First-principles data

At the PBE level, trigonal Ti4Al2CN (space group P-3m1) shows an energy of formation of -1.0 eV per atom.

According to PW91, luzonite AlGa3As4 (space group P-43m) has an energy of formation of -0.4 eV per atom.